Calculated properties

ordered Mg₂Sn₀.₅Ge₀.₅O₂Se₂ in Cm | GGA-PBEsol | mean nearest-neighbour (NN) distance of germanium for a coordination number of 2: 1.785 Å | mean nearest-neighbour (NN) distance of tin for a coordination number of 2: 2.024 Å